crystal  space group  theory  result  measured
ordered InSe0.75S0.25  R3m, #160  r2SCAN+rVV10  shear modulus of elasticity 16 GPa; Young's modulus 40 GPa  -
CuPt-ordered Ga0.5Al0.5As  -  Boltzmann equation in r2SCAN  relative coherence contribution to the lattice thermal conductivity at 300 K (BTE, r2SCAN) 0.16 %; anisotropy factor κ_lat(max)/κ_lat(min) at T = 300 K from the BTE with the r2SCAN meta-GGA 1.18; lowest principal lattice thermal conductivity at 300 K from the phonon Boltzmann equation with r2SCAN force constants 39.25 W/mK; average phonon linewidth-to-frequency ratio at 300 K from the Boltzmann transport equation with r2SCAN 0.31 %; average κL (r2SCAN, 300 K) 43.9 W/mK  Ga0.5Al0.5As (alloy, F-43m): thermal conductivity 11 W/(m K) (alloy)
full-Heusler Co2MnGa  -  r2SCAN, at 300 K with vibrations  phonon-corrected volume V at 300 K from the r2SCAN meta-GGA 11.60 Å³/atom  -
Rb2KCrCl6  Fm-3m  HSE06  ΔHf -1.9 eV atom⁻¹  -
half-Heusler YNiSb  -  r2SCAN  ρ_calc 7.05 g/cm3; formation energy with respect to competing phases -53 meV/atom; cohesion energy 4.75 eV atom⁻¹  -
zinc-blende ZnS  F-43m  HSE06  largest eigenvalue of the κl tensor at 300 K (HSE06 + BTE) 35.47 W/mK; ΔκL/κL from natural to isotopically pure composition (HSE06, 300 K) 11.4 %  -
Ca2FeAlO5  Ima2  r2SCAN+U, with HSE06's ε∞  top of the phonon spectrum at Γ with the LO–TO correction applied 892 cm⁻¹  -
Fe3Al  Fm-3m  r2SCAN, quasi-harmonic to first order  αV/3 at 300 K (r2SCAN) 12.43 10⁻⁶/K; mean linear CTE (300–1000 K, r2SCAN) 13.2 10⁻⁶/K; mode-averaged Grüneisen parameter at 300 K calculated with the r²SCAN functional 1.74; isochoric temperature derivative of pressure at 300 K from r2SCAN 5.47 MPa/K  linear thermal expansion coefficient 11.5 10⁻⁶/K (DO3, nominal Fe3Al, alloy listed with about 2.5 wt% Cr and 1 wt% Nb)